First-principles data

Task: estimate the r²SCAN ΔSCF on r²SCAN+rVV10 geometries result for a surface Co atom (bonded to H and 9 Co, and to S of the adsorbate; 0.2 Å above the adsorbate-free surface's top heavy atom) beside reacted MeSH (split into CH3S (on Co) and H (on Co)) on bare Co(0001) slab (adsorbate coverage of 1.19 per nm²) (remark: its lab check passed, but had no case like this; its calibration, in a metal, may not carry over; other products may be lower; about the mean of a spin-split line).
Answer: Co 2p3/2 XPS peak position on a Fermi-referenced binding-energy scale calibrated with one measured line 778.32 eV